Formula; Case; Theory; Remark; Ground-state Zr partial charge from intrinsic atomic orbitals [e]
bilayer of a-ZrO₂ on top of a-Al₂O₃; "Zr atom (bonded to 7 O at 2.08 to 2.23 Å; 2.2 Å from the defect's centre; 4.0 Å into the amorphous ZrO2 from the interface) at an O vacancy (charge +2; 4.1 Å into the amorphous ZrO2 from the interface) in a stack"; HSE06; "one small model of the interface; includes a wider rearrangement of the stack"; 1.63